DFT results

## SiO2 (amorphous, surface OH: 4.1 nm⁻²), band of the antisymmetric Si-O stretch of O bonded to two Si (one mode per cell) at the reacting site after the step O-H* + SiH3(NiPr2) → O-SiH3* + HNiPr2, 1.5 nm² surface cell
r2SCAN+rVV10 results
remark: not checked against measurements; one small patch, and a learned potential made the glass; the product may have lower forms
infrared band strength per cell for out-of-plane polarisation: 120 km/mol